Calculations on a (010)-oriented surface of Mo3 Nb2 Ti1 (space group No. 35) (11.3 Å thick film) with HSE06 (remark: doubtful: it includes the strain energy of another functional's geometry) yield a surface energy of 2.70 J/m².

With r2SCAN+rVV10, we obtain for a neutral In-on-Ga antisite (site 2 of 2) in In2Ga3AlAs6 (space group Pmm2) (48-atom cell, from the pure elements) (remark: doubtful: it includes the strain energy of another functional's geometry) a formation energy of 0.14 eV.